A two-dimensional structure of S2Zr (space group #166) (number of layers: 1) was studied in HISS, where its CBM depth below vacuum equals 5.10 eV.
Within vdW-DF2, the (100) surface of Ni5O8 (space group C2/m) (13.5 Å film) (remark: not the ground state) is found to have a CBM depth below vacuum of 5.28 eV.
Within r2SCAN, a (11-20) slab of Cl6NbRb (space group #148) (14.1 Å slab) is found to have a CBM depth below vacuum of 5.34 eV.
Within r2SCAN, a sheet of Hf2TiSe6 is found to have a CBM depth below vacuum of 5.24 eV.
Within HSE06, a (100) slab of Hg4PbSe5 (space group #44) (4.4 Å slab) is found to have a CBM depth below vacuum of 3.67 eV.
The (100) surface of MgAg2SiTe4 (space group I-42m) (9.4 Å film) was studied in TASK (remark: doubtful: the cells may differ in a second way, such as a distortion that only some of them made, so their differences needn't come from the stated change), where its CBM depth below vacuum equals 3.99 eV.
A (100) slab of Ruddlesden–Popper LaNaO4Ti (9.4 Å slab) was studied in AM05, where its CBM depth below vacuum equals 2.03 eV.
Within HSEsol, the (001) surface of Rb2MgCl2Br2 (space group I4/mmm) (8.4 Å film) is found to have a CBM depth below vacuum of 1.28 eV.
A (010) slab of AgAuK2S2 (space group #12) (9.5 Å slab) was studied in r2SCAN, where its CBM depth below vacuum equals 2.14 eV.
A (010) slab of Cu2HfS3 (space group #11) (7.3 Å slab) was studied in PBEsol, where its CBM depth below vacuum equals 4.02 eV.
A (010) slab of AsGa4NP2 (space group #8) (9.3 Å slab) was studied in r2SCAN, where its CBM depth below vacuum equals 4.18 eV.
A (11-20) slab of ordered Hg0.25Zn0.75S (space group #156) (3.9 Å slab) was studied in r2SCAN, where its CBM depth below vacuum equals 3.57 eV.
The (100) surface of Ca2CdSbBi (space group Cmc21) (9.3 Å film) was studied in PBEsol, where its CBM depth below vacuum equals 3.62 eV.
A (001) slab of RhSSb (space group #198) (9.0 Å slab) was studied in mTASK, where its CBM depth below vacuum equals 4.17 eV.
Within r2SCAN, the (11-20) surface of ScAgTe2 (space group P-3m1) (10.4 Å film) is found to have a CBM depth below vacuum of 4.38 eV.
Within r²SCAN+D3(BJ), a two-dimensional structure of MoS7Se3W4 (space group #8) (number of layers: 1) (remark: doubtful) is found to have a CBM depth below vacuum of 4.02 eV.
Within sX-LDA, a two-dimensional structure of Bi2S2Te (space group #160) (2 layers thick) (remark: doubtful) is found to have a CBM depth below vacuum of 6.18 eV.
A two-dimensional structure of I2S2Ti (space group #12) (number of layers: 1) was studied in rVV10, where its CBM depth below vacuum equals 5.16 eV.
Within WC, the (100) surface of SrLaAgSe3 (space group P21/m) (7.6 Å film) is found to have a CBM depth below vacuum of 3.27 eV.
A two-dimensional structure of AsSe2 (space group #12) (2 layers thick) was studied in rVV10 (remark: doubtful), where its CBM depth below vacuum equals 4.38 eV.
Within r2SCAN, Pb substituting for Sn in a sheet of HfSnPtSe6 (1 in 4) is found to have a CBM depth below vacuum of 5.44 eV.
Within HISS, the (101) surface of InGaTe2 (space group I4/mcm) (5.2 Å film) is found to have a CBM depth below vacuum of 4.14 eV.
A (11-20) slab of CF2Y2 (space group #164) (10.9 Å slab) was studied in PBEsol, where its CBM depth below vacuum equals 1.99 eV.
A (10-10) slab of S2SeZn3 (space group #157) (5.8 Å slab) was studied in LDA, where its CBM depth below vacuum equals 3.77 eV.
Within r²SCAN+D3(BJ), a (100) slab of Al6As5P (space group #5) (12.0 Å slab) is found to have a CBM depth below vacuum of 4.28 eV.
A (010) slab of BiS6Sc3 (space group #11) (3.8 Å slab) was studied in TM, where its CBM depth below vacuum equals 4.00 eV.
Within PBEsol+D3(BJ), a (100) slab of AsPSr2Zn (space group #11) (14.1 Å slab) is found to have a CBM depth below vacuum of 2.01 eV.
A (010) slab of Pb4Se4SnTe (space group #8) (6.5 Å slab) was studied in LDA, where its CBM depth below vacuum equals 4.13 eV.
Within r2SCAN, a (001) slab of KMnO4 (space group #62) (7.4 Å slab) is found to have a CBM depth below vacuum of 5.60 eV.
Within WC, a (100) slab of Bi2Se3 (space group #11) (14.4 Å slab) is found to have a CBM depth below vacuum of 4.61 eV.
Within HSE06, a (100) slab of Cu2MgMnS4 (space group #121) (5.3 Å slab) (remark: doubtful) is found to have a CBM depth below vacuum of 5.44 eV.
Within HSE06, a (010) slab of BeS3Zn2 (space group #44) (16.5 Å slab) is found to have a CBM depth below vacuum of 2.67 eV.